Sc4InN5 (R-3m, no. 166), ε_biax = +3% in the (0001) plane, all other strains zero by r2SCAN → m_e* 0.44 m_0
SrH2 (Fm-3m, no. 225) by PBEsol → density ρ 3.054 g cm⁻³, average nearest-neighbor distance 2.511 Å, unit cell dimension a 5.799 Å, average distance from the Sr site to its 8 nearest neighbors 2.511 Å [measured: SrH2 (distorted PbCl2 type, Pnma): density = 3.27 g/cm³]